Simulation summary

gaseous Ni(allyl)(hfac)⁻, doublet, anion of: (allyl)(hexafluoroacetylacetonato)nickel | ωB97X-D3(BJ) | shortest Ni-C distance (center to ligand): 1.978 Å | longest Ni-C distance (center to ligand): 2.003 Å | Ni-O distance (center to ligand): 1.874 Å | O-Ni-O angle: 99 degrees | smallest O-Ni-allyl angle: 130 degrees | largest O-Ni-allyl angle: 131 degrees